hexagonal In2CoZr6 in P-62m, hexagonal by r2SCAN -> calculated density 7.15 g/cm3, formation energy ΔEcp relative to the most competing phases 23 meV atom⁻¹, atomization energy per atom 5.15 eV per atom, electronic density of states at the Fermi level N(EF) 0.84 per eV per atom
triclinic Ga2Zn3CdAg2S8 in P1, triclinic by r2SCAN -> calculated density 4.50 g/cm3, formation energy ΔEcp relative to the most competing phases 8 meV atom⁻¹, atomization energy per atom 3.30 eV per atom
Ru2VGe in Fm-3m by r2SCAN -> calculated density 10.10 g/cm3, formation energy ΔEcp relative to the most competing phases -76 meV atom⁻¹, atomization energy per atom 5.71 eV per atom, electronic density of states at the Fermi level N(EF) 0.65 per eV per atom
tetragonal NbHoGe in P4/nmm, tetragonal by r2SCAN -> calculated density 8.77 g/cm3, formation energy ΔEcp relative to the most competing phases -37 meV atom⁻¹, electronic density of states at the Fermi level N(EF) 0.35 per eV per atom
cubic V in Pm-3n, cubic by r2SCAN -> calculated density 6.26 g/cm3, formation energy ΔEcp relative to the most competing phases 41 meV atom⁻¹, atomization energy per atom 4.63 eV per atom, electronic density of states at the Fermi level N(EF) 0.75 per eV per atom; vs experiment: V (Im-3m): density 6100 kg/m³, or 6.1 g/cm³ (at STP), cohesive energy 120 kcal/mol (298 K)
RbLiMoO4 in Cc by r2SCAN+rVV10 -> calculated density 3.35 g/cm3, formation energy ΔEcp relative to the most competing phases -2 meV atom⁻¹, atomization energy per atom 5.15 eV per atom
orthorhombic TiCuNaS3 in Pnma, orthorhombic by r2SCAN+rVV10 -> calculated density 3.55 g/cm3, formation energy ΔEcp relative to the most competing phases -29 meV atom⁻¹, atomization energy per atom 4.49 eV per atom
orthorhombic Dy2Se3 in Fddd, orthorhombic by r2SCAN -> calculated density 6.46 g/cm3, formation energy ΔEcp relative to the most competing phases -92 meV atom⁻¹
tetragonal ZnLi2SiTe4 in I-42m, tetragonal by r2SCAN+rVV10 -> calculated density 4.52 g/cm3, formation energy ΔEcp relative to the most competing phases 29 meV atom⁻¹, atomization energy per atom 3.06 eV per atom
monoclinic PdMg4Ca7O12 in Cm, monoclinic, NSP calculation by PBE0 -> calculated density 3.86 g/cm3
Sr5Au2O8 in I4/mmm by r2SCAN -> calculated density 7.06 g/cm3, formation energy ΔEcp relative to the most competing phases -32 meV atom⁻¹, atomization energy per atom 4.75 eV per atom
cubic Tc2WTi in Fm-3m, cubic by MS2 -> calculated density 12.03 g/cm3, electronic density of states at the Fermi level N(EF) 0.28 per eV per atom
half-Heusler NiTbSb by r2SCAN -> calculated density 8.88 g/cm3, formation energy ΔEcp relative to the most competing phases -76 meV atom⁻¹
monoclinic Zn3Au8La6 in Pm, monoclinic, NSP calculation by r2SCAN -> calculated density 10.30 g/cm3, atomization energy per atom 4.00 eV per atom, electronic density of states at the Fermi level N(EF) 0.719 per eV per atom
orthorhombic Bi3Ba2 in Immm, orthorhombic by r2SCAN+rVV10 -> calculated density 7.78 g/cm3, formation energy ΔEcp relative to the most competing phases -14 meV atom⁻¹, atomization energy per atom 3.37 eV per atom, electronic density of states at the Fermi level N(EF) 0.45 per eV per atom
DyCo4In in F-43m by r2SCAN -> calculated density 9.67 g/cm3, formation energy ΔEcp relative to the most competing phases 94 meV atom⁻¹, electronic density of states at the Fermi level N(EF) 1.17 per eV per atom
hexagonal CrKO2 in P6_3/mmc, hexagonal by r2SCAN -> calculated density 4.29 g/cm3, formation energy ΔEcp relative to the most competing phases -54 meV atom⁻¹, atomization energy per atom 4.66 eV per atom
tetragonal Ag4Sc in I4/m, tetragonal by r2SCAN -> calculated density 8.92 g/cm3, formation energy ΔEcp relative to the most competing phases -11 meV atom⁻¹, atomization energy per atom 3.28 eV per atom, electronic density of states at the Fermi level N(EF) 0.36 per eV per atom
tetragonal Mo2Pr3N6 in I4/mmm, tetragonal by r2SCAN -> calculated density 7.40 g/cm3, formation energy ΔEcp relative to the most competing phases 26 meV atom⁻¹, electronic density of states at the Fermi level N(EF) 0.35 per eV per atom
triclinic Pb2Te5 in P1, triclinic by r2SCAN+rVV10 -> calculated density 7.20 g/cm3, formation energy ΔEcp relative to the most competing phases 99 meV atom⁻¹, atomization energy per atom 2.86 eV per atom
InTe2 in C2/m by r2SCAN+rVV10 -> calculated density 6.29 g/cm3, formation energy ΔEcp relative to the most competing phases 81 meV atom⁻¹, atomization energy per atom 2.83 eV per atom
ZrRu2 in P63/mmc, no spin by r2SCAN -> calculated density 9.93 g/cm3, atomization energy per atom 6.49 eV per atom, electronic density of states at the Fermi level N(EF) 0.953 per eV per atom
CoNbO4 in I41md by r2SCAN+rVV10 -> calculated density 5.89 g/cm3, formation energy ΔEcp relative to the most competing phases 66 meV atom⁻¹, atomization energy per atom 6.08 eV per atom
orthorhombic ThSm3N4 in Cmmm, orthorhombic by r2SCAN -> calculated density 9.34 g/cm3, formation energy ΔEcp relative to the most competing phases 5 meV atom⁻¹, electronic density of states at the Fermi level N(EF) 0.17 per eV per atom